Simulation summary

[r²SCAN] NaCl-type silver chloride, Mn_Ag center, 1/16 substitution (remark: doubtful: it includes the strain energy of another functional's geometry): substitution energy = -0.41 eV
[r²SCAN] Al3AsP2 [P3m1, no. 156], Te_P center (site 1 of 2), 1/18 substitution: lattice constant a = 3.932 Å, lattice constant c = 9.625 Å, mean distance from the doped site to its 4 nearest neighbours = 2.666 Å, change in volume per atom = 1.024 %
[LDA] In2AlAsSb2(010) surface [Imm2, no. 44], film 19.8 angstroms in thickness: electron affinity = 4.42 eV
[HSE06@PBE] calcium hafnium zirconium sulfide (Ca2HfZrS6) [R3, no. 146], Zr_i[0] center, 30-atom supercell: computed widest gap near the Fermi level = 1.497 eV, computed gap between filled and empty levels = 0.499 eV
[PET-OMAD-S (machine-learned potential)] In4AlP5 [I-4], (100) surface, 13.9 Å film: surface energy = 0.98 J/m2
[r²SCAN] GeSi3O8 [P2/m]: lattice constant a = 4.237 Å, lattice constant b = 2.720 Å, lattice constant c = 8.496 Å
[HSE06@PBE] rock-salt strontium sulfide(110) surface [Fm-3m, no. 225], film 12.7 angstroms in thickness: computed band gap = 3.14 eV [experiment: bulk SrS (rock salt, Fm-3m): band gap = 4.3 eV (indirect)]
[GGA-PBEsol] LaLuF6 [P2/m], Hf substituting for La, 1 in 4: computed widest gap near the Fermi level = 6.463 eV, computed gap between filled and empty levels = 0.063 eV
[GGA-PBEsol] intermetallic Fe2CoNi(110) surface [Pmmm, no. 47], film 6.2 angstroms in thickness: magnetic moment = 1.99 μB/atom
[LDA] Al2NP [P3m1, no. 156], O_N center (site 1 of 3), 1/9 substitution: substitution energy = -1.79 eV
[PET-OMat-S (machine-learned potential)] tantalum manganese germanide (TaMnGe4) [C2/m, no. 12], (100) surface, film 16.3 angstroms in thickness: surface energy = 0.82 J/m2
[GGA-PBEsol] cadmium zinc indium oxide (CdZnIn4O8) [F-43m, no. 216], V_O[0] center (next to 1 Cd and 3 In), supercell size: 28 atoms, reference: pure elements (remark: doubtful): formation energy = 3.61 eV